Simulation summary

formula & symmetry & case & functional & remark & result \\
\hline
a-SiO2 with CH3 bonded to surface Si at 4.1 groups/nm² & - & N atom (bonded to 3 C; one of 2 alike) of intact adsorbed 1,3-dimethylimidazol-2-ylidene, adsorbed at a surface density of 0.69 × 10¹⁴ per cm² & r²SCAN ΔSCF on r²SCAN+rVV10 geometries & not checked against measurements; one small patch, and a learned potential made the glass & core-level N 1s binding-energy shift (relative to N bonded to 3 C in gaseous IMe) 0.74 eV; initial-state part of the N 1s shift (relative to N bonded to 3 C in gaseous IMe) 1.71 eV; final-state (screening) part of the N 1s shift (relative to N bonded to 3 C in gaseous IMe) -0.97 eV \\
(-111)-oriented monoclinic HfO2 after surface hydroxylation (2.3 × 10¹⁴ terminal and 2.3 × 10¹⁴ bridging OH groups/cm²) & - & N atom (in C6H17HfN2O; bonded to 2 C and Hf) of the adsorbed product of the step O-Hf(NEtMe)3* + H2O → O-Hf(NEtMe)2(OH)* + HNEtMe (earlier: Hf(NEtMe)4 binds at O-H and loses NEtMe as HNEtMe), adsorbed at a surface density of 0.76 × 10¹⁴ per cm² & PBEsol ΔSCF on r²SCAN+rVV10 geometries & not checked against measurements; the product may have lower forms & E_B(N 1s) − E_B(N 1s of N bonded to 2 C and one Hf in gaseous TEMAH) -0.14 eV \\
beta-Si3N4 & P63/m & Sn on Si's site, charge 0, atom: N with 2 Si at 1.70 Å and 1 Sn at 1.97 Å, 2.0 Å from the defect & r²SCAN ΔSCF & such values missed their lab check & N 1s core-level shift relative to the same site in the perfect crystal -0.34 eV; N 1s XPS chemical shift vs. the mean of all nitrogen sites in the defect-free crystal -0.24 eV; initial-state component of the nitrogen 1s XPS chemical shift, referenced to the same crystallographic site in the defect-free host -0.11 eV; ΔE_B(N 1s) due to final-state effects (vs. the same site in the pristine host) -0.23 eV \\
pristine Ru(0001) & - & N atom (bonded to 2 C and Zr, and to Ru of the surface; one of 3 alike) of intact adsorbed ZrCp(NMe2)3, adsorbed at a surface density of 0.99 × 10¹⁴ per cm² & RPBE ΔSCF on r²SCAN+rVV10 geometries & not checked against measurements & N 1s XPS chemical shift vs. N bonded to 2 C and Zr in gas-phase CpZr[N(CH3)2]3 (adsorbate-free surface work function added) 0.86 eV \\